Calculated properties

formula; symmetry; functional; volume [Å3/atom]
RuNi3Si8; #221; PBEsol; 13.4